First-principles data

Al3FeLa3Si2 in P31m, No. 157, As_{Si}, 1 in 6 by PBEsol => ΔE_sub -1.14 eV
kesterite-type ZnCu2GeTe4, Nb_{Cu} (site 2 of 2), 1 in 8 by MACE-MPA-0 (machine-learned potential) => ΔE_sub 1.04 eV
Pt2B in P63/mmc, Ru substituting for Pt, 1 in 16 by HSE06 => ΔE_sub 0.36 eV
RhLiNa2H6 in Fm-3m, No. 225, Pb_{Li}, 1 in 4 by PBEsol (remark: doubtful) => ΔE_sub 3.49 eV
GaIn2P2As in P-3m1, No. 164, Se_{As}, 1 in 4 by HSE06 => ΔE_sub -1.23 eV
Ti3TaAl8 in Amm2, Ag substituting for Ti (site 1 of 3), 1 in 9 by vdW-DF (remark: doubtful: it includes the strain energy of another functional's geometry) => ΔE_sub 1.69 eV
PuGa3 in P63/mmc, Zn substituting for Ga, 1 in 18 by LDA (remark: not the ground state; doubtful: it includes the strain energy of another functional's geometry) => ΔE_sub 0.55 eV
Hg2ZnSe3 in P3m1, I substituting for Se (next to 4 Hg), 1 in 12 by SG4 (remark: doubtful) => ΔE_sub 0.34 eV
Sn2LaSb in P4/mmm, No. 123, Ge_{Sb}, 1 in 8 by PBEsol => ΔE_sub 0.36 eV
In8SeS7 in Pm, No. 6, O_{S} (site 4 of 7), 1 in 14 by r2SCAN => ΔE_sub -1.07 eV
Al3In4Sb7 in Cm, No. 8, Ge_{Sb} (site 5 of 7), 1 in 21 by PET-OMAD-S (machine-learned potential) => ΔE_sub 0.65 eV
Pd3Ru3Ta2 in Pmmm, No. 47, Ag_{Pd} (next to 2 Pd, 6 Ru and 4 Ta), 1 in 12 by HSE06 => ΔE_sub 1.61 eV